Simulation summary

| crystal | symmetry | case | method | phonon thermal conductivity in the a direction inside one 100 nm grain [W/(m·K)] | intragranular κ_lat along the b axis (grain size 100 nm) [W/(m·K)] | intragrain lattice thermal conductivity along c for a grain size of 100 nm [W/(m·K)] |
|---|---|---|---|---|---|---|
| NaZnPO₄ | P2₁/c | 300 K | r²SCAN | 1.6 | 1.7 | 1.9 |
| CaCuP₄O₁₂ | C2/c | 300 K | r²SCAN | 1.6 | 1.9 | 1.4 |